First-principles data

PET-OMat-S (machine-learned potential) gives Ga2Al5As7 (R3m) (remark: without LO-TO splitting) an ω_max(Γ) of 373 1/cm.
PET-OMat-S+D3(BJ) (machine-learned potential) gives Hg4As3P5 (P1) (remark: without LO-TO splitting) an ω_max(Γ) of 438 1/cm.
PET-OMAD-S (machine-learned potential) gives Cu3AgPd5 (I-4m2) (remark: without LO-TO splitting) an ω_max(Γ) of 254 1/cm.
PET-MAD-S 1.6+D3(BJ) (machine-learned potential) predicts that Ag2TiCl6 (R-3) (remark: without LO-TO splitting) has an ω_max(Γ) of 318 1/cm.
DFT-PBEsol gives CuSnSb (P3m1) (remark: without LO-TO splitting) an ω_max(Γ) of 190 1/cm.
vdW-DF2 gives Cd2GaBiO6 (R3) (remark: without LO-TO splitting) an ω_max(Γ) of 527 1/cm.
PET-OMat-S (machine-learned potential) gives CsNaTeSe (P3m1) (remark: without LO-TO splitting) an ω_max(Γ) of 226 1/cm.
EAM (force field) gives CoPt3Ni4 (P4/mmm) (remark: without LO-TO splitting) an ω_max(Γ) of 287 1/cm.